gas-phase dissociation GeHMe3⁺ → GeMe3 + H⁺; ωB97M-V//ωB97X-D3(BJ) (remark: not checked against measurements); 0 K dissociation energy: 7.79 eV
gas-phase release of a singly charged fluorine cation from GeF(NH2)⁺ to form Ge(NH2); ωB97M-V//ωB97X-D3(BJ) (remark: not checked against measurements); 0 K dissociation energy: 13.32 eV